Calculated properties

Q: What does MACE-MPA-0 (machine-learned potential) give for NaNbN$_{2}$ (R$\bar{3}$m) (+1% uniaxial strain parallel to [1$\bar{1}$00])?
A: The E(ε) − E(0) is 1.119 meV atom⁻¹ and the uniaxial stress (+ tensile, − compressive) is 2.898 GPa.

Q: What does rSCAN give for O3-NaScO$_{2}$ ((0001) biaxial strain, ε = +4.5%)?
A: The E(ε) − E(0) is 45.52 meV atom⁻¹ and the mean in-plane stress σ$_{∥}$ (positive = tensile) is 13.19 GPa.